Compound, Symmetry, Case, Functional, Result
Bi4Cu3La3, "I-43d, no. 220", La-site Mg, HSE06, (-1/0) thermodynamic transition level above the valence band edge 0.01 eV; (-1/0) thermodynamic transition level below the conduction band edge 0.52 eV
ZnRb2H4 (001) surface, "Pnma, no. 62", "top layer Rb, then 2 H, from the bulk band edges", HSE06, conduction band minimum below the vacuum level -0.38 eV
CuCa (100) surface, "P2_1/m, no. 11", "top layer Ca, then Cu and Ca", r2SCAN, WF 2.70 eV
BaSe2F10, "C2/c, no. 15", -, r2SCAN+rVV10, bulk interlayer spacing 7.65 Å; shortest interlayer contact distance d_min 2.85 Å